N3Sc2Y(100) surface (space group P4/nmm, #129), 6.5 Å film; MS-PBEl; electron affinity: 1.8 eV
Rb2AgRhCl6 (space group Fm-3m), (110) surface, 14.0 Å film; DFT (r2SCAN); electron affinity: 5.5 eV
Al4NiPt4Ru3 (space group Cm, #8), neutral aluminum vacancy defect (Vac(Al)) (next to 3 Al, 4 Pt and 3 Ru), 36-atom cell, from the pure elements; hybrid DFT (HSE06) (remark: doubtful: it includes the strain energy of another functional's geometry); formation energy: 1.4 eV
Ba3ScFe2O9 (space group P-3m1), neutral Fe vacancy, 30-atom cell; hybrid DFT (HSE06); density of states within about 0.4 eV of the Fermi level: 0.046 states/eV per atom; spin polarisation near the Fermi level: -81.07 %; net spin moment of the cell: 12 μB; largest spin moment on one atom: 2.802 μB
Hf4PdCu (space group Cmmm), neutral Pd-on-Cu antisite, 36-atom cell, from the pure elements; r2SCAN+D3(BJ)-ATM; formation energy: -1.1 eV
Al2GaLa2Si3 (space group Pm, #6); optB88-vdW; density of states within about 0.4 eV of the Fermi level: 0.443 states/eV per atom
Fe13Ge3 (space group Pm-3m, #221), antimony substitutional on iron (Sb(Fe)) (site 4 of 4), 1 in 26; BEEF-vdW; density of states within about 0.4 eV of the Fermi level: 0.796 states/eV per atom; spin polarisation near the Fermi level: -21.48 %; net spin moment of the cell: 52.29 μB; largest spin moment on one atom: 2.488 μB
Al4ScY3(110) surface (space group P4/mmm, #123), 7.4 Å film; hybrid DFT (HSE06); work function: 3.7 eV
silver aluminum telluride(010) surface (space group Pmn21, #31), 8.8 Å film; DFT (r2SCAN); electron affinity: 4.0 eV
Zr2Co2Sn (space group Cmmm), (110) surface, 11.2 Å film; MACE-MPA-0 (machine-learned potential); surface energy: 1.7 J/m2
La2HfZrO7 (space group Imma), neutral O vacancy (next to 1 Hf and 1 Zr), 44-atom cell; hybrid DFT (HSE06); mean outward shift of the defect site's first shell of neighbours: 0.002 Å; largest shift of a host atom: 0.109 Å
γ-tellurium dioxide (space group P212121, #19), bromine substitutional on oxygen (Br(O)) (next to 1 Te), 1 in 16; DSH; computed widest gap near the Fermi level: 2.373 eV; computed gap between filled and empty levels: 2.373 eV; net spin moment of the cell: 1 μB; largest spin moment on one atom: 0.563 μB [observed: undoped TeO2 (α, P41212): optical gap = 3.75 eV]
Al6CoRh2Ru3 (space group Immm, #71), neutral rhodium vacancy defect (Vac(Rh)), 24-atom cell, from the pure elements; MS0 (remark: doubtful: it includes the strain energy of another functional's geometry); formation energy: 3.5 eV
Ga2In4Sr3(010) surface (space group C2/m, #12), 7.3 Å film; DFT (r2SCAN); mean distance to the nearest neighbour: 2.980 Å; distance between the film's outermost nuclei: 5.079 Å; shortest distance between two atoms: 2.728 Å
Ga4TeSeS2, neutral Ga vacancy (next to 1 Ga, 2 S and 1 Se) in a sheet, 32-atom cell; DFT (r2SCAN) (remark: doubtful); work function: 6.2 eV
InLa2MgN (space group P4/mmm, #123); DFT (LDA); density of states within about 0.4 eV of the Fermi level: 0.456 states/eV per atom